Simulation summary

Co at the (11-22)[1-100] symmetric tilt grain boundary in hcp Ru, substitutional at Ru site, 1.06 solute atoms/nm² / DFT-PBEsol (remark: the functionals differ on the solute's moment) / magnetic moment of the Co solute 0.00 μB